{"formula": "the reactant complex of the gas-phase ligand exchange TiHF3 + BH3 → TiH2F2 + BH2F", "case": "singlet", "xc": "ωB97M-V//ωB97X-D3(BJ)", "remark": "not checked against measurements", "ΔH(298 K) relative to separated reactants [kJ/mol]": -159.7}
{"formula": "HfO2", "sg": "Pca21", "case": "interstitial O next to interstitial O, charge +1, spin 1/2, about C1 symmetry, nucleus: Hf with 8 O at 1.99 to 2.28 Å, 2.97 Å from the atom with the most spin", "xc": "r²SCAN on HSE06 geometries", "remark": "this charge is never the stable one; the electron may be partly the host's own", "net unpaired spin inside the atomic Voronoi polyhedron [electrons]": 0.000}
{"formula": "the reaction RuCp2* → Ru(Cp)* + (Cp)* on Ru(10-15) precovered with 8.9 NH per nm²", "case": "1.69 nm² cell", "xc": "harmonic transition-state theory on RPBE//rev-vdW-DF2", "remark": "may be too fast, as any rise to the separated fragments isn't counted", "log10 of the reactive sticking coefficient at 300 °C, neglecting site blocking by the layer": -39.6}
{"formula": "clean Si0.5Ge0.5(100)-p(2×2) with buckled dimers", "case": "etch step ClF3(g) → ClF (near the surface, with no covalent bond to it) + F (on 1 Ge) + F (on 1 Si) (ClF3 breaking its Cl-F bond), 1.22 nm² cell", "xc": "RPBE//r²SCAN+rVV10", "remark": "not checked against measurements; a lower product lies off this path; one random arrangement of the alloy", "energy of reaction (infinitely separated reactants to product) [eV]": -5.73}
{"formula": "bare α-quartz SiO2(0001), closed by siloxane bridges", "case": "etch step (*O)SiF3 + Cl2(g) → *OCl + SiClF3(g) (Cl2 breaking the last Si-O back bond; once the site has reacted with 3 HF), 1.44 nm² cell", "xc": "RPBE//r²SCAN+rVV10", "remark": "not checked against measurements", "initial-state adsorption energy Ead (negative for binding) [eV]": 0.08, "E(separated products) − E(separated reactants) [eV]": 1.08, "E(adsorbed products) − E(separated reactants) [eV]": 1.17, "desorption energy E_des of the volatile product [eV]": -0.09}
{"formula": "monoclinic ZrO2", "sg": "P21/c", "case": "Cd on Zr's site, charge -1, spin 1/2, about C1 symmetry, nucleus: O with 2 Zr at 1.99 to 2.06 Å and 1 Cd at 2.16 Å, 2.77 Å from the atom with the most spin", "xc": "PBEsol on HSE06 geometries", "remark": "this charge is never the stable one", "isotropic ¹⁷O HFCC [MHz]": -9.97, "anisotropic ¹⁷O hyperfine coupling constant b (A∥ = a + 2b) [MHz]": -8.60, "CQ(¹⁷O) [MHz]": -1.76, "net unpaired spin inside the atomic Voronoi polyhedron [electrons]": 0.054}
{"formula": "hydroxyl-bearing (111) face of In2O3 (bixbyite structure) with 3.4 OH per nm² in bridging sites", "case": "band of the O-H stretch of weakly hydrogen-bonded OH bonded to three In (one mode per cell) at the reacting site after the step O-H* + HfCl4 → O-HfCl3* + HCl, 1.8 nm² cell", "xc": "rev-vdW-DF2", "remark": "such values missed their lab check in r2SCAN+rVV10; noisy force constants; the product may have lower forms", "harmonic vibrational frequency [1/cm]": 3502}
{"formula": "bare GaN(10-10)", "case": "surface N atom (bonded to 3 Ga, and to Si of the adsorbate; level with the adsorbate-free surface's top heavy atom; one of 2 alike) beside reacted trisilylamine (split into H7NSi3 (on N) and 2 × H (on Ga)), coverage 1.01 per nm²", "xc": "HSE06 ΔSCF on r²SCAN+rVV10 geometries", "remark": "its lab check passed, but had no case like this; other products may be lower", "N 1s binding energy (referenced to the vacuum level of the adsorbate-free surface, calibrated to one measured line) [eV]": 402.46, "N 1s binding energy shift relative to the substrate peak [eV]": 0.67}
{"formula": "the aqueous cleavage of the Si-N bond of Si(OH)3-NH2 (a cluster model of silicon nitride) by HF", "case": "2 further explicit waters, etchant at 1 mol/L, associative path", "xc": "r²SCAN-D4/SMD//B3LYP-D4", "remark": "this method missed its lab check; ωB97M-V's Si-N barriers are far below those from measured etch rates", "Gibbs free energy of activation ΔG‡ at 25 °C for the greatest climb from the reactants or any previously reached minimum [kJ/mol]": 23.3, "lg(k/s⁻¹) per bond from Eyring theory at 25 °C and c(etchant) = 1 mol/L": 8.7}
{"formula": "ordered GeSe0.75S0.25", "sg": "P-1", "case": "Ir(Ge) center, an ordered alloy, on the 2i site with 1 S + 2 Se neighbours at a mean 2.53 Å", "xc": "r²SCAN+rVV10 with HSE06 band edges", "remark": "spin-orbit coupling matters here, and is left out; less sure for a partly filled d or f shell; a charge may not be stable", "E(+1/0) - E_VBM [eV]": 0.57, "E_CBM - E(+1/0) [eV]": 0.89, "E(0/-1) - E_VBM [eV]": 0.72, "E_CBM - E(0/-1) [eV]": 0.73, "E(-1/-2) - E_VBM [eV]": 1.05, "E_CBM - E(-1/-2) [eV]": 0.40}
{"formula": "a-InGaZnO (In:Ga:Zn = 1:3:2)", "case": "O atom (bonded to 1 In and 3 Zn; to 1 In and 2 Zn without the defect; 2.77 Å from the defect) at interstitial H (charge -1; as H on metal; nearest metals Ga at 1.8 Å, Zn at 1.8 Å, Zn at 2.8 Å, In at 2.9 Å and Ga at 3.1 Å)", "xc": "HSE06 on r²SCAN geometries", "remark": "such values missed their lab check; a learned potential made the glass; usually not the lowest form at this charge", "¹⁷O quadrupole coupling constant (C_Q) [MHz]": -2.97}
{"formula": "gaseous In(NH2)Cl2", "xc": "ωB97X-D3(BJ)", "dipole moment μ [D]": 2.93}